Within SevenNet-l3i5 (machine-learned potential), rhombohedral Al2 B2 Ga1 N5 (R3m) is found to have a volume of 9.0 Å³/atom.
trigonal ordered Ga0.5Al0.5N (P3m1) (P3m1 order with 17% unlike pairs) was studied in revPBE, where its volume equals 11.6 Å³/atom.